Computed values

Cu<sub>4</sub>AlGaS<sub>6</sub> (space group Cm), -1.2% equibiaxial strain in (001) by HSE06 => volume 18.2 Å³/atom
HfSnPtSe<sub>6</sub> (space group R3), -2.4% equibiaxial strain in (0001) by r²SCAN+rVV10 => energy relative to the unstrained cell 11.23 meV/atom, mean in-plane stress, positive in tension -3.079 GPa
SrSnS2 (space group P21/m) by r2SCAN => hole mass (harmonic mean over directions) 0.580 m_e, shear modulus (Hill average) 20.97 GPa, Young's modulus (Hill average) 53.95 GPa, Poisson's ratio (Hill average) 0.286, longitudinal speed of sound in a polycrystal 4.084 km/s
CoB (space group Pnma), +1.6% biaxial strain in the (001) plane, other dimensions held by HSE06 => energy relative to the unstrained cell 8.614 meV/atom, mean in-plane stress, positive in tension 11.19 GPa
Ni<sub>4</sub>GaAlSn<sub>2</sub> (space group Pmmm) by HSE06 => formation energy -0.29 eV/atom
Y<sub>2</sub>ZnCo<sub>3</sub> (space group R-3m) by PBEsol => bulk modulus 114 GPa
Ti<sub>2</sub>Ru<sub>3</sub>Bi<sub>2</sub> (space group R3m) by PET-MAD-S 1.6 (machine-learned potential) => formation energy -0.27 eV/atom
CdAu<sub>5</sub>Al (space group P4/mmm) by PBEsol (remark: without LO-TO splitting) => highest zone-center phonon 306 cm-1
LiZn<sub>2</sub>AlS<sub>4</sub> (space group I-42m) by r2SCAN => electron effective mass 0.26 m_e
Sc2GeMoO8 (space group I-4) by HSE06 => calculated band gap 3.76 eV
ScTlGeF<sub>6</sub> (space group P312) by MGGAC (remark: doubtful) => electron effective mass 1.98 m_e
V<sub>3</sub>Cr (space group P4/mmm) by SevenNet-l3i5 (machine-learned potential) => shear modulus (Hill average) 51.28 GPa, Young's modulus (Hill average) 142.0 GPa, elastic constant C11 303.3 GPa, elastic constant C12 166.4 GPa, elastic constant C13 156.0 GPa, elastic constant C33 281.0 GPa
NaLa<sub>2</sub>CsTe<sub>4</sub> (space group P2/m) by r2SCAN => calculated band gap 1.95 eV
AgRhS<sub>2</sub> (space group R-3m) by RPA@r²SCAN => formation energy -0.46 eV/atom
La<sub>2</sub>PdZnAs<sub>2</sub>O<sub>2</sub> (space group P-4m2), +2.4% equibiaxial strain in (110) by MACE-MPA-0 (machine-learned potential) => energy relative to the unstrained cell 8.565 meV/atom, mean in-plane stress, positive in tension 2.988 GPa
LaRhP (space group I4<sub>1</sub>md) by PET-MAD-S 1.6 (machine-learned potential) => formation energy -1.41 eV/atom
NbIrCo<sub>4</sub> (space group F-43m) by LDA => calculated band gap 0.00 eV
LiSr<sub>2</sub>AuO<sub>4</sub> (space group P4/mmm) by PBEsol => bulk modulus 97 GPa
YSH (space group P-6m2), +0.8% equibiaxial strain in (11-20) by PBEsol => energy relative to the unstrained cell 1.218 meV/atom, mean in-plane stress, positive in tension 1.768 GPa
NaAgSe (space group Cmme) by MACE-MPA-0 (machine-learned potential) (remark: doubtful: it relaxed to a cell whose proportions differ from the given one's by over 8%) => shear modulus (Hill average) 5.79 GPa, Young's modulus (Hill average) 16.08 GPa, Poisson's ratio (Hill average) 0.390, longitudinal speed of sound in a polycrystal 2.790 km/s, transverse speed of sound in a polycrystal 1.187 km/s, elastic Debye temperature 131.1 K
MgZn2O3 (space group I-4m2), +2% biaxial strain in the (001) plane, other dimensions held by PBEsol => energy relative to the unstrained cell 6.838 meV/atom, mean in-plane stress, positive in tension 5.371 GPa
Ag9Au (space group P4/mmm) by EAM (force field) => lowest optical phonon at the zone centre (negative if imaginary) 30.68 cm⁻¹
Ruddlesden-Popper Sr3Fe2O6 (space group I4/mmm), +1.5% shear strain between [001] and [110] by rigid-ion Morse (force field) (remark: not the ground state; without LO-TO splitting) => highest zone-center phonon 644 cm-1
TaNbN<sub>2</sub> (space group P-62m) by rMS-RPBEl => formation energy -1.01 eV/atom